First-principles data

Q: What does HSE give for chromium monosulfide (CrS) [Cccm]?
A: The computed bandgap energy is 2.37 eV.